Simulation summary

When a freestanding Hf0.5Zr0.5O2 membrane with (001) faces and 2 cation layers, derived from the centrosymmetric Pbcn polymorph (indexed on a 5.0 × 5.7 × 5.2 Å cell, Hf and Zr in alternate planes, bare) is calculated with r2SCAN on r2SCAN+rVV10 geometries (remark: not checked against measurements; the film left that phase as it relaxed, and what it became depends on the search), the slab energy in excess of the bulk crystal divided by the total area of both surfaces is 1.377 J/m2, the E − E(bulk monoclinic P21/c) is 1318.4 meV per cation and the magnitude of the vacuum potential step across the slab is 0.00 eV.